Computed values

According to RPBE ΔSCF on r²SCAN+rVV10 geometries, a C atom (bonded to H, C and S, and to Ti of the surface; one of 2 alike) of intact adsorbed thiophene on clean TiN(100) slab (0.86 nm⁻² coverage) (remark: not checked against measurements) has a core-level C 1s binding-energy shift (relative to C bonded to H, C and S in gaseous thiophene, after adding the adsorbate-free surface's work function) of -3.81 eV.

According to optB88-vdW//r²SCAN+rVV10, tricarbonyl(trimethylenemethane)ruthenium adsorbed on a full inhibitor layer of butanoic acid (bound by nPrCOOH + NH2* → C4H7O2* + NH3; 4.3 per nm²), less one molecule per cell, on a-Si<sub>3</sub>N<sub>4</sub> with 4.3 NH<sub>2</sub>/nm² and 4.3 NH/nm² (in-plane cell area 1.16 nm²) (remark: not checked against measurements; one patch of a glass that a learned potential made; the slab has a lower form) has a molecular adsorption energy (negative if bound) of -0.77 eV.

At the HSE06 at r²SCAN's lattice level, O on C's site next to interstitial O in 4H-SiC (P63mc) (4H polytype, charge 0, C1 but nearly Cs symmetry, local vibrational mode: the 3rd highest of 3, mostly of atoms other than the defect's O and O, in a phonon gap) (remark: its lab check passed, but had no case like this) shows a harmonic wavenumber of 651 cm-1.

According to r²SCAN ΔSCF on r²SCAN+rVV10 geometries, a surface Mo atom (bonded to 10 Mo, and to O and C of the adsorbate; level with the adsorbate-free surface's top heavy atom; one of 4 alike) beside the adsorbed product of the step Ru(dmbd)(CO)3 → Ru(dmbd)(CO)2* + CO* (dmbd = 2,3-dimethylbutadiene) on bare Mo(110) slab (0.89 nm⁻² coverage) (remark: its lab check passed, but had no case like this; the product may have lower forms) has a core-level Mo 3d5/2 binding energy (from the Fermi level, calibrated to one measured line) of 227.89 eV, a core-level Mo 3d5/2 binding-energy shift (relative to the substrate's own line) of -0.01 eV, an initial-state part of the Mo 3d5/2 shift (relative to the substrate's own line) of 0.08 eV and a final-state (screening) part of the Mo 3d5/2 shift (relative to the substrate's own line) of -0.09 eV.

At the transition-state theory on r²SCAN+rVV10 level, the etch step SF4(g) → F (on 1 Al) + SF3 (near the surface, with no covalent bond to it), where the SF3 is held as a cation (SF4 breaking its S-F bond) on clean α-Al<sub>2</sub>O<sub>3</sub>(0001) surface (A<sub>cell</sub> = 1.37 nm²) (remark: not checked against measurements) shows a log10 of the rate constant of crossing the barrier in s⁻¹ (from the start of the path, 25 °C) of 10.8, a log10 of the rate constant of crossing the barrier in s⁻¹ (from the start of the path, 250 °C) of 11.8 and a log10 of the rate constant of crossing the barrier in s⁻¹ (from the start of the path, 600 °C) of 12.3.

At the ωB97X-D3(BJ) level, gaseous ZrCl4(thf) (name: tetrachloro(tetrahydrofuran)zirconium) shows a shortest Zr-Cl distance (center to ligand) of 2.346 Å, a longest Zr-Cl distance (center to ligand) of 2.360 Å, a Zr-O distance of 2.301 Å, a smallest Cl-Zr-Cl angle of 97 degrees, a largest Cl-Zr-Cl angle of 119 degrees and a smallest Cl-Zr-O angle of 81 degrees.

According to HSE06 hybrid DFT, Pt incorporated on the Zr sublattice (PtZr) in monoclinic ZrO<sub>2</sub> (#14) (lowest-energy structure taken separately for each charge) (remark: the supercell may bias an open shell's anisotropy; not checked against measurements) has a change in formation energy at a hydrostatic volume change of -1.5% (charge +1, Fermi level at the valence band top) of 7 meV, a change in formation energy at a hydrostatic volume change of +1.5% (charge +1, Fermi level at the valence band top) of -14 meV, a change in formation energy at -2% biaxial strain in the (001) plane (charge +1, Fermi level at the valence band top) of -363 meV, a change in formation energy at +2% biaxial strain in the (001) plane (charge +1, Fermi level at the valence band top) of 218 meV, a change in formation energy at -1% strain under uniaxial stress along [100] (charge +1, Fermi level at the valence band top) of -20 meV and a change in formation energy at +1% strain under uniaxial stress along [100] (charge +1, Fermi level at the valence band top) of 18 meV.

At the ωB97X-D3(BJ) level, gaseous NbF4(NCO)⁻ (doublet, anion of: tetrafluoro(isocyanato)niobium) shows a shortest Nb-F distance (center to ligand) of 1.884 Å, a longest Nb-F distance (center to ligand) of 1.964 Å, a Nb-N distance of 2.126 Å, a smallest F-Nb-F angle of 89 degrees, a largest F-Nb-F angle of 127 degrees and a smallest F-Nb-N angle of 88 degrees.